Calculated properties

compound, space group, case, method, remark, result
zinc-blende gallium(III) phosphide, "F-43m, no. 216", "Ta_Ga defect, charge 0, spin 1, about Td symmetry, nucleus: Ta with 4 P at 2.42 to 2.43 Å, part of the defect and with the most spin", PBEsol on HSE06 geometries, "transition-metal guests' couplings missed their lab check; much of the isotropic part may be the PAW potential's error; the PAW potential made test molecules' isotropic parts too large; the orbital term is left out, and may be large; the isotropic part lacks core polarization", ¹⁸¹Ta isotropic hyperfine constant a -77.6 MHz
surface decomposition of CH3CHNCH3* to CH3CNCH3* + H* on the Al termination of Ni2Al3(10-11), -, -, harmonic transition-state theory on RPBE//rev-vdW-DF2, -, "log10(k1/s⁻¹), forward step, T = 200 °C 9.3; log10(k1/s⁻¹), forward step, T = 300 °C 10.0; log10(k1/s⁻¹), forward step, T = 400 °C 10.6; log10 of the reverse reaction rate per site in s⁻¹ at unit coverages and 300 °C 10.7; base-10 logarithm of the reactive sticking coefficient at 300 °C 0.0"
the reaction Hf(NH3)Br2* → HfBr2* + NH3* on Hf/N-terminated HfN(100), -, -, optB88-vdW//rev-vdW-DF2, the same calculation in rev-vdW-DF2 missed its lab check, activation energy from the adsorbed reactant 0.74 eV
elementary step SiH3CH3* → SiH2CH3* + H* on the Si termination of NbSi2(10-12) at 16.9 nm⁻² Nb precoverage, -, 1.53 nm² cell, rev-vdW-DF2, "this method missed its lab check on clean surfaces' barriers; the surface itself rearranges; the layer rearranges into a lower form than its reference; the layer is metastable; no saddle, as the path falls straight to the products", energy of the highest point on the proposed path relative to the gas-phase reactant -2.13 eV
Nb3Al, Pm-3n, "free-standing 0.64 nm thick (110) film, 7 atomic layers, both faces Nb-terminated and cut 0.92 Å above the next Al layer, 300 K, current along [001]", PBEsol + non-self-consistent spin-orbit coupling on rescaled r2SCAN geometries, not checked against measurements, ballistic conductance normalised to width 3.63 G₀/nm; G_ballistic/A 0.440 ×10¹⁵ S/m²; ballistic conductance per unit area relative to bulk 0.486; σ/σ_bulk (same constant τ) 0.515
bare TiN(100), -, "surface Ti atom (bonded to 5 N, and to F of the adsorbate; 0.1 Å below the adsorbate-free surface's top heavy atom) beside intact adsorbed CF3, coverage 0.86 per nm²", RPBE ΔSCF on r2SCAN+rVV10 geometries, "its lab check passed, but had no case like this", ΔBE(Ti 2p3/2) vs. the substrate peak 0.21 eV
bare W(100) slab, -, "one impact of a neutral 25 eV He atom, incident along the normal, on a line that passes 0.90 Å from W at the top and 1.31 Å from W 1.5 Å below the top, slab at 0 K, depths below the host's highest atom, negative above it", r2SCAN molecular dynamics, "one trajectory, not a mean", lattice kinetic energy of the slab at time 311.8 fs 7.64 eV
non-crystalline In-Zn oxide of metal composition In:Zn = 1:5, -, "O atom (bonded to 3 In and 1 Zn; 2.44 Å from the defect) at an O vacancy (charge +2; the missing O was bonded to 2 In and 2 Zn; nearest metals Zn at 2.3 Å, Zn at 2.4 Å, In at 2.4 Å, In at 2.7 Å and Zn at 2.9 Å)", DFT-r2SCAN, "not checked against measurements; a learned potential made the glass; without the cell's charged background, about 0.2 eV higher per unit of positive charge; with the core hole its sign may differ", "initial-state contribution to the O 1s binding energy shift from the average over O atoms in the defect-free film -0.15 eV; ΔEB(O 1s, initial state) with respect to the same site in the defect-free cell 0.08 eV"
B-O bond-breaking reaction in wet etching of borosilicate glass (modeled as a B(OH)2-OSi(OH)3 cluster) by aqueous H3PO4, -, "no further explicit waters, etchant at 1 mol/L, an alternative to the lowest path found, associative path", ωB97M-V/SMD//B3LYP-D4, this method missed its lab check, Gibbs free energy barrier at 25 °C (largest rise from the reactants or any preceding minimum) 54.3 kJ mol⁻¹
a-In–Ga–Zn–O with cation ratio In:Ga:Zn = 10:1:1, -, "O atom (bonded to 1 In, 1 Ga and 1 Zn; 3.42 Å from the defect) at interstitial H (charge -1; as H on metal; nearest metals In at 1.8 Å, Zn at 2.2 Å, In at 2.8 Å, In at 3.2 Å and In at 3.2 Å)", HSE06 on r2SCAN geometries, such values missed their lab check; a learned potential made the glass; usually not the lowest form at this charge; includes a lasting rearrangement of the glass, oxygen-17 quadrupolar coupling C_Q 5.05 MHz
"hydroxylated monoclinic ZrO2(-111), with 4.5 bridging OH per nm²", -, "surface Zr atom (bonded to 6 O, and to O of the adsorbate; 1.3 Å below the adsorbate-free surface's top heavy atom) beside intact adsorbed H2O2, coverage 0.75 per nm²", PBEsol ΔSCF on r2SCAN+rVV10 geometries, "its lab check passed, but had no case like this; its calibration, in a metal, may not carry over; at best metastable, as a reacted form is lower; a bond of the surface opens; less sure for a transition metal in a compound", BE(Zr 3d5/2) relative to E_vac of the surface prior to adsorption (single-line experimental calibration) 186.07 eV
OH-terminated amorphous HfO2 (6.7 OH nm⁻²), -, "band of the O-H stretch of hydrogen-bonded OH bonded to two Hf (one mode per cell) at the reacting site after the step O-H* + SiMe3(NMe2) → O-SiMe3* + HNMe2, 1.2 nm² cell", r2SCAN+rVV10, "such values missed their lab check in r2SCAN+rVV10; one small patch, and a learned potential made the glass; the product may have lower forms", harmonic vibrational wavenumber ν̃ 3449 cm^-1; harmonic vibrational frequency upon H-to-D isotopic substitution 2513 cm^-1
reaction Co(Me-amd)2(g) + 4 H2O2(g) → Co(s) + 4 CO2(g) + 4 HCN(g) + 11 H2(g), -, "Me-amd: N,N'-dimethylacetamidinate", RPBE//rev-vdW-DF2, "this method missed its lab check, putting depositions too far uphill", "electronic energy change of the reaction, ΔE -5.34 eV; reaction free energy ΔG(T = 200 °C, pi = 1 bar for each gas) -16.20 eV; reaction free energy ΔG(T = 300 °C, pi = 1 bar for each gas) -17.95 eV; reaction free energy ΔG(T = 400 °C, pi = 1 bar for each gas) -19.71 eV"
product complex of the gas-phase oxygen transfer Rh(acac)(cod) + N2O → RhO(acac)(cod) + N2, -, "singlet; acac: acetylacetonate, cod: 1,5-cyclooctadiene", ωB97X-D3(BJ), spin-contaminated, "ΔS(298 K, 1 bar) relative to separated reactants -104.7 J/(mol K); sum of Hirshfeld charges on the atoms of the first reactant 0.33 e; magnitude of the summed atomic spin populations of the first reactant 0.80"
(2×1)-reconstructed Ge(100) with one H on every dimer atom after H→Cl exchange of 3.1 per nm², -, 1.28 nm² cell, r2SCAN+rVV10, -, "initial mean Bader charge of surface Ge later bonded to 1 added Cl 0.31 e; mean atoms-in-molecules (AIM) Bader charge after the modification for surface Ge having 1 added Cl in its coordination shell 0.48 e; mean Ge–Ge back-bond length before modification, for back bonds that stay intact, surface Ge bonded to 1 of the added Cl 2.463 Å; average length of the unbroken Ge–Ge back bonds after surface modification, for surface Ge atoms with 1 added Cl attached 2.468 Å"
antipolar orthorhombic (Pbca) Hf0.5Zr0.5O2 with Se on 1.56% of the anion sites, -, "stress-free, one quasi-random Hf16Zr16O63Se cell", r2SCAN+rVV10, not checked against measurements, theoretical band gap Eg (counting any defect levels) 3.3 eV
ZnTe (F-43m) with 6.25% of the Zn atoms replaced by Na (1.1×10²¹ cm⁻³), -, "periodic array of neutral dopants, at the undoped r2SCAN+rVV10 lattice, no spin-orbit coupling", TASK on r2SCAN geometries, not checked against measurements, L-valley energy relative to the conduction band minimum in the undoped host 0.263 eV; shift of the L-point conduction band valley relative to EC after doping -0.014 eV
cubic indium(III) oxide, -, "(Hf_In + O_i) complex, in its lowest form at each charge", DFT-r2SCAN, not checked against measurements, "relaxation volume in charge state +1 with the Fermi level at the valence band maximum 6.4 Å^3; charge-state +1 relaxation volume, Fermi level pinned to the conduction band edge 11.8 Å^3; min. slope of formation energy vs. (001) biaxial tensile strain across orientational variants of the defect, q = +1, EF = VBM -90 meV/%; (dE_f/dε_∥)_max over orientations, (001) biaxial strain, tension positive, q = +1, EF = E_VBM -37 meV/%; strain derivative of the defect formation energy for uniaxial stress along [110] (tensile strain positive), charge state +1, EF at the VBM, minimum over defect orientations -54 meV/%; max. dE_f/dε over orientations (uniaxial stress ∥ [110], tensile ε > 0, q = +1, EF = E_VBM) -3 meV/%"
cubic gallium(III) arsenide, -, "(Sn_Ga + Va_As) complex, charge +2, atom: Sn with 3 As at 2.69 to 2.70 Å, part of the defect", HSE06 ΔSCF on r2SCAN geometries, "such values missed their lab check, which had only other elements; one k-point can split like atoms by about 0.3 eV", Sn 3d XPS chemical shift vs. Sn on the Ga site (q = +1) -0.35 eV
amorphous SiO2 with 4.1 Si-CH3 per nm², -, "one impact of a neutral 25 eV Xe atom, incident along the normal, on a line that passes 0.98 Å from H 1.2 Å above the top and 1.54 Å from H 1.4 Å above the top, slab at 0 K", PBEsol on r2SCAN geometries, "not checked against measurements; a longer run might end differently; one trajectory, not a mean; a learned potential made the glass", "ΔE_lasting = E(relaxed slab with Xe) + E(whatever left it, at rest) − E(untouched slab) − E(free Xe) 1.55 eV"
zinc-blende ZnTe, -, "Ga_Zn defect, charge +1, no free-carrier scattering, 1e20 defects/cm³", r2SCAN + T-matrix and Boltzmann transport, this method missed its lab check on dopants that give free carriers, "κL (300 K, defect mass perturbation only) 18.1 W/m-K"
interstitial O near the interfaces of HfO2 on an interfacial SiO2 layer on Si(001), -, "0.6 Å into the Si from interface 1, the upper (001) face of Si against SiO2, bonded to 2 Si at charge 0, bonded to 2 Si at charge -2", DFT-HSE06, one site in one model; its rebonding leaves an atom further out short of a bond; its depth differs with its charge, "minimum bond length at the O atom (O–Si bond), charge state -2 1.647 Å; net atomic charge on the O atom from IAO population analysis, charge state -2 -0.95 e"
GaAlSb2, "P-4m2, no. 115", "Ta_Ga defect, an ordered alloy", r2SCAN+rVV10, -, "nearest-neighbour distance dNN of Ta (neighbour: Sb), charge +1 2.71 Å; displacement of Ta from the lattice site in charge state +1 0.04 Å; nearest-neighbour distance dNN of Ta (neighbour: Sb), charge 0 2.73 Å; displacement of Ta from the lattice site in charge state 0 0.03 Å"
hydroxylated wurtzite ZnO(0001) slab with 5.6 bridging OH per square nanometre, -, "etch step *Zn + *OH + HF(g) + NH3(g) → *Zn-F + H2O(g) + NH3(g) (HF turning OH into H2O, with NH3 as the proton's relay), 1.08 nm² cell", HSE06-D3(BJ)//r2SCAN+rVV10, not checked against measurements; a higher saddle may lie on the way; a lower path may exist; the polar slab has an unscreened field; the saddle covers only a later part of the step, kinetic barrier from the starting point of the reaction pathway -0.01 eV; energy of the transition state with respect to the infinitely separated reactants -1.89 eV
amorphous In-Ga oxide (In:Ga = 3:1), -, "O atom (neighbours Ga at 1.83 Å (which has 5 O), Ga at 1.99 Å (6 O), In at 2.14 Å (5 O), In at 2.36 Å (5 O); 2.85 Å from the defect) at an O vacancy (charge 0; the missing O was bonded to 4 In; nearest metals In at 1.7 Å, In at 2.3 Å, In at 2.6 Å, In at 2.7 Å and Ga at 2.9 Å)", HSE06 ΔSCF on r2SCAN geometries, not checked against measurements; a learned potential made the glass; it may ionize in a larger cell, O 1s core-level binding energy shift relative to the O average in the defect-free film 0.38 eV
a bilayer of α-In2Se3-type Al2Te3 (fourfold side up) on α-In2Se3-type Al2Te3 (fourfold side down) in AbBcA BaCcB stacking, -, "sites lettered from the bottom, anions in capitals", HSE06 on r2SCAN+rVV10 geometries, not checked against measurements, theoretical band gap Eg 1.4 eV
"B-doped InAs (F-43m, 2.8×10²⁰ cm⁻³, 1.56% of In sites substituted)", -, "periodic array of neutral dopants, at the undoped r2SCAN+rVV10 lattice, no spin-orbit coupling", DFT-r2SCAN, not checked against measurements, number of mobile carriers per dopant in the bands of the host 0.00
amorphous InGaZnO4 of low density (5.53 g/cm³), -, "Ga atom (bonded to 4 O; 3.66 Å from the defect) (the lower in coupling of 2 such) at an O vacancy with one H 4.3 Å away (charge +1; as H on metal; the missing O was bonded to 3 Ga and 1 Zn; the metals nearest to the vacant site are Ga at 2.1 Å, Zn at 2.2 Å, Ga at 2.4 Å, Ga at 2.5 Å and Ga at 3.1 Å)", DFT-r2SCAN, such values missed their lab check; a learned potential made the glass; the structure isn't a minimum in HSE06, ⁷¹Ga quadrupole coupling constant (C_Q) -27.3 MHz; EFG asymmetry parameter η 0.32
gas-phase reaction Si(CH3)4 + PH3 → CH3Si(CH3)2PH2 + CH4, -, -, transition-state theory with Eckart tunneling on ωB97M-V//ωB97X-D3(BJ), this method missed its lab check on rates, log10 of the bimolecular rate constant in cm³/(molecule·s) at 100 °C (high-pressure limit) -53.6; log10 of the bimolecular rate constant in cm³/(molecule·s) at 200 °C (high-pressure limit) -45.0; log10 of the bimolecular rate constant in cm³/(molecule·s) at 300 °C (high-pressure limit) -39.4; log10 of the bimolecular rate constant in cm³/(molecule·s) at 400 °C (high-pressure limit) -35.4
monoclinic gallium(III) oxide, -, "N_O defect, charge 0, at a 3-fold site of O, Cs symmetry", DFT-r2SCAN, -, average distance between the defect N atom and 3 neighboring Ga atoms 1.904 Å; net spin magnetic moment 1 μB
La2Si2O7 glass, -, "reaction Si-O + NH3 → Si-NH2 + H-O of one molecule with one Si-O bond, at one 1.71 Å bond picked as typical, with the attacked Si bonded to 4 O, and the leaving O to 2 Si and 1 La at angles of 88° and 127° to the bond", r2SCAN on r2SCAN+rVV10 geometries, "barely checked against measurements; a learned potential made the glass; other bonds change too; probably about 0.2 eV too low, to judge by coupled cluster on molecules; the search is unsure in glasses with a metal; the highest of 2 saddles; includes the molecule's move from another atom, where it may react more easily; a higher saddle may lie on the way", Ea (from the molecule's lowest state next to the bond) 1.53 eV
gas-phase protolytic ligand exchange between HfCl4 and HN(CH3)2 forming Hf(N(CH3)2)Cl3 and HCl, -, -, r2SCAN-D4//ωB97X-D3(BJ), the same calculation in ωB97M-V missed its lab check on transition metals' reaction enthalpies, enthalpy of reaction at 298 K 64.2 kJ mol⁻¹